Q: What does r2SCAN meta-GGA give for an O atom (neighbours Zn at 1.99 Å (which has 4 O), In at 2.09 Å (5 O), Zn at 2.16 Å (4 O), Zn at 2.16 Å (5 O); 2.43 Å from the defect) at interstitial H (charge 0; as H on metal; nearest metals Zn at 1.7 Å, Zn at 1.7 Å, Ga at 2.5 Å, Zn at 2.9 Å and In at 3.4 Å) in amorphous In-Ga-Zn oxide (In:Ga:Zn = 1:3:6) (remark: a learned potential made the glass; the structure isn't a minimum in HSE06; this form is never the stable one in HSE06)?
A: The A_iso(¹⁷O) is -36.5 MHz, the ¹⁷O hyperfine principal value (smallest in magnitude) is -20.6 MHz, the oxygen-17 principal hyperfine parameter A of intermediate magnitude is -20.9 MHz and the principal ¹⁷O hyperfine coupling constant of largest magnitude is -68.0 MHz.

Q: What does r2SCAN meta-GGA give for an O atom (neighbours Ga at 1.81 Å (which has 3 O), Zn at 1.97 Å (4 O), In at 2.10 Å (6 O); 3.04 Å from the defect) at an O vacancy (charge +1; the missing O was bonded to 1 In, 1 Ga and 1 Zn; nearest metals Ga at 1.8 Å, Zn at 1.9 Å, In at 2.4 Å, Zn at 3.3 Å and Zn at 3.4 Å) in amorphous multicomponent oxide with In, Ga and Zn cations in a mole ratio of 2:1:2 (remark: not checked against measurements; a learned potential made the glass; this form is never the stable one in HSE06)?
A: The A_iso(¹⁷O) is -35.7 MHz, the ¹⁷O hyperfine principal value (smallest in magnitude) is -25.6 MHz, the oxygen-17 principal hyperfine parameter A of intermediate magnitude is -26.1 MHz and the principal ¹⁷O hyperfine coupling constant of largest magnitude is -55.5 MHz.

Q: What does LAK on r²SCAN geometries give for an O atom (neighbours Ga at 1.85 Å (which has 4 O), Zn at 1.94 Å (4 O), Zn at 2.04 Å (4 O), In at 2.39 Å (4 O); 2.77 Å from the defect) at an O vacancy (charge +1; the missing O was bonded to 2 In, 1 Ga and 1 Zn; nearest metals Zn at 1.6 Å, In at 1.9 Å, In at 2.4 Å, Ga at 2.6 Å and Ga at 3.7 Å) in amorphous In-Ga-Zn oxide (In:Ga:Zn = 2:3:1) (remark: not checked against measurements; a learned potential made the glass; it may ionize in a larger cell; this form is never the stable one in HSE06)?
A: The A_iso(¹⁷O) is -106 MHz, the ¹⁷O hyperfine principal value (smallest in magnitude) is -96.0 MHz, the oxygen-17 principal hyperfine parameter A of intermediate magnitude is -96.0 MHz and the principal ¹⁷O hyperfine coupling constant of largest magnitude is -125 MHz.

Task: estimate the LAK on r²SCAN geometries result for an O atom (neighbours Ga at 1.89 Å (which has 5 O), Zn at 1.99 Å (4 O), Zn at 2.06 Å (4 O), Ga at 2.10 Å (5 O); 2.58 Å from the defect) at an O vacancy holding two H (charge +1; as two H on metals; the missing O was bonded to 2 In, 1 Ga and 1 Zn; nearest metals Ga at 2.1 Å, In at 2.2 Å, Zn at 2.3 Å, In at 2.5 Å and Zn at 3.2 Å) in InGaZnO₄ (amorphous) (remark: a learned potential made the glass; the structure isn't a minimum in HSE06; this form is never the stable one in HSE06).
Answer: A_iso(¹⁷O) -31.1 MHz, ¹⁷O hyperfine principal value (smallest in magnitude) -16.3 MHz, oxygen-17 principal hyperfine parameter A of intermediate magnitude -16.5 MHz and principal ¹⁷O hyperfine coupling constant of largest magnitude -60.4 MHz

Q: What does r2SCAN meta-GGA give for an O atom (neighbours Ga at 1.81 Å (which has 3 O), Ga at 1.89 Å (4 O), In at 2.36 Å (6 O); 2.26 Å from the defect) at an O vacancy (charge +1; the missing O was bonded to 3 Ga; nearest metals Ga at 1.7 Å, Ga at 1.9 Å, Ga at 2.3 Å, In at 3.5 Å and Ga at 3.7 Å) in amorphous In-Ga-O with In:Ga = 1:5 (remark: not checked against measurements; a learned potential made the glass; this form is never the stable one in HSE06)?
A: The A_iso(¹⁷O) is -35.6 MHz, the ¹⁷O hyperfine principal value (smallest in magnitude) is -18.4 MHz, the oxygen-17 principal hyperfine parameter A of intermediate magnitude is -18.5 MHz and the principal ¹⁷O hyperfine coupling constant of largest magnitude is -70.0 MHz.

Task: estimate the HSE06 on r²SCAN geometries result for an O atom (neighbours Ga at 1.87 Å (which has 5 O), In at 2.09 Å (6 O), In at 2.19 Å (4 O), In at 2.40 Å (6 O); 3.54 Å from the defect) at an O vacancy (charge +1; the missing O was bonded to 2 In and 1 Ga; nearest metals In at 2.0 Å, In at 3.0 Å, Ga at 3.1 Å, Ga at 3.2 Å and Ga at 3.3 Å) in amorphous In-Ga oxide (In:Ga = 1:1) (remark: not checked against measurements; a learned potential made the glass; this form is never the stable one in HSE06).
Answer: A_iso(¹⁷O) -74.6 MHz, ¹⁷O hyperfine principal value (smallest in magnitude) -62.6 MHz, oxygen-17 principal hyperfine parameter A of intermediate magnitude -62.8 MHz and principal ¹⁷O hyperfine coupling constant of largest magnitude -98.4 MHz

Task: estimate the LAK on r²SCAN geometries result for an O atom (neighbours Ga at 1.90 Å (which has 4 O), Ga at 1.92 Å (4 O), Ga at 2.12 Å (4 O), Zn at 2.38 Å (5 O); 1.84 Å from the defect) at an O vacancy (charge +1; the missing O was bonded to 1 Ga and 2 Zn; nearest metals Ga at 1.6 Å, Zn at 1.6 Å, Zn at 2.5 Å, Ga at 3.3 Å and Ga at 3.3 Å) in amorphous Ga-Zn-O with Ga:Zn = 1:1 (remark: not checked against measurements; a learned potential made the glass; this form is never the stable one in HSE06).
Answer: A_iso(¹⁷O) -102 MHz, ¹⁷O hyperfine principal value (smallest in magnitude) -87.0 MHz, oxygen-17 principal hyperfine parameter A of intermediate magnitude -88.0 MHz and principal ¹⁷O hyperfine coupling constant of largest magnitude -131 MHz

Task: estimate the r2SCAN meta-GGA result for an O atom (neighbours Ga at 2.02 Å (which has 5 O), Zn at 2.05 Å (4 O), In at 2.14 Å (6 O), Zn at 2.15 Å (5 O); 2.64 Å from the defect) at interstitial H (charge 0; as H on metal; nearest metals Zn at 1.8 Å, Ga at 2.2 Å, In at 3.2 Å, In at 3.3 Å and Ga at 3.3 Å) in amorphous multicomponent oxide with In, Ga and Zn cations in a mole ratio of 1:2:1 (remark: a learned potential made the glass; the structure isn't a minimum in HSE06; this form is never the stable one in HSE06).
Answer: A_iso(¹⁷O) -14.7 MHz, ¹⁷O hyperfine principal value (smallest in magnitude) -3.1 MHz, oxygen-17 principal hyperfine parameter A of intermediate magnitude -3.2 MHz and principal ¹⁷O hyperfine coupling constant of largest magnitude -37.9 MHz

Task: estimate the LAK on r²SCAN geometries result for an O atom (neighbours Zn at 1.99 Å (which has 4 O), In at 2.18 Å (5 O), In at 2.20 Å (4 O), In at 2.21 Å (6 O); 3.35 Å from the defect) at an O vacancy holding one H (charge 0; as H on metal; the missing O was bonded to 2 In and 2 Zn; nearest metals Zn at 1.9 Å, In at 2.0 Å, Zn at 2.0 Å, In at 2.5 Å and In at 3.5 Å) in amorphous multicomponent oxide with In, Ga and Zn cations in a mole ratio of 2:1:3 (remark: not checked against measurements; a learned potential made the glass; it may ionize in a larger cell; this form is never the stable one in HSE06).
Answer: A_iso(¹⁷O) -131 MHz, ¹⁷O hyperfine principal value (smallest in magnitude) -120 MHz, oxygen-17 principal hyperfine parameter A of intermediate magnitude -120 MHz and principal ¹⁷O hyperfine coupling constant of largest magnitude -154 MHz

Task: estimate the r2SCAN meta-GGA result for an O atom (neighbours Ga at 1.92 Å (which has 5 O), In at 2.11 Å (6 O), In at 2.14 Å (6 O), In at 2.63 Å (6 O); 2.02 Å from the defect) at an O vacancy (charge +1; the missing O was bonded to 3 In and 1 Ga; nearest metals Ga at 1.7 Å, In at 1.9 Å, In at 2.4 Å, In at 3.2 Å and Ga at 3.4 Å) in amorphous In-Ga-O with In:Ga = 3:1 (remark: not checked against measurements; a learned potential made the glass; it may ionize in a larger cell; this form is never the stable one in HSE06).
Answer: A_iso(¹⁷O) -45.1 MHz, ¹⁷O hyperfine principal value (smallest in magnitude) -37.7 MHz, oxygen-17 principal hyperfine parameter A of intermediate magnitude -37.8 MHz and principal ¹⁷O hyperfine coupling constant of largest magnitude -59.6 MHz

Task: estimate the HSE06 on r²SCAN geometries result for an O atom (neighbours Ga at 2.08 Å (which has 4 O), In at 2.10 Å (5 O), In at 2.14 Å (5 O), In at 2.35 Å (6 O); 2.44 Å from the defect) at an O vacancy holding two H (charge +1; as two H on metals; the missing O was bonded to 1 In, 1 Ga and 1 Zn; nearest metals Zn at 1.7 Å, Ga at 2.0 Å, In at 2.3 Å, Ga at 2.8 Å and Zn at 3.6 Å) in amorphous multicomponent oxide with In, Ga and Zn cations in a mole ratio of 2:1:1 (remark: a learned potential made the glass; the structure isn't a minimum in HSE06; this form is never the stable one in HSE06).
Answer: A_iso(¹⁷O) -19.7 MHz, ¹⁷O hyperfine principal value (smallest in magnitude) -8.8 MHz, oxygen-17 principal hyperfine parameter A of intermediate magnitude -8.9 MHz and principal ¹⁷O hyperfine coupling constant of largest magnitude -41.4 MHz

Task: estimate the LAK on r²SCAN geometries result for an O atom (neighbours Zn at 1.90 Å (which has 4 O), Zn at 1.94 Å (5 O), Zn at 1.97 Å (4 O); 2.48 Å from the defect) at interstitial H (charge 0; as H on metal; nearest metals Zn at 1.7 Å, Zn at 1.8 Å, Zn at 2.4 Å, Zn at 2.7 Å and Zn at 3.4 Å) in amorphous Ga-Zn-O with Ga:Zn = 1:5 (remark: a learned potential made the glass; the structure isn't a minimum in HSE06; this form is never the stable one in HSE06).
Answer: A_iso(¹⁷O) -34.7 MHz, ¹⁷O hyperfine principal value (smallest in magnitude) -7.8 MHz, oxygen-17 principal hyperfine parameter A of intermediate magnitude -8.7 MHz and principal ¹⁷O hyperfine coupling constant of largest magnitude -87.8 MHz